According to r2SCAN, ZrCaN₂ (P4/nmm) has a calculated density of 4.109 g/cm³, an average nearest-neighbor distance ⟨dNN⟩ of 2.129 angstrom, a unit-cell edge length a of 3.955 angstrom, a unit-cell parameter c of 8.231 angstrom and an average Zr-site bond length (5 nearest neighbors) of 2.122 angstrom.
According to rev-vdW-DF2, CdGa2SiO6 (P-6m2) has an E_f of -1.64 eV atom⁻¹.
At the r2SCAN level, Pt5Ru (Cmmm) (remark: doubtful: two programs disagree under PBEsol) shows an extinction coefficient at 589 nm of 5.281.
At the PBEsol level, Pb2STe (Cmmm) (remark: doubtful: it relaxed to a cell whose proportions differ from the given one's by over 8%) shows a ΔE vs. I41/amd order of -28.43 meV atom⁻¹.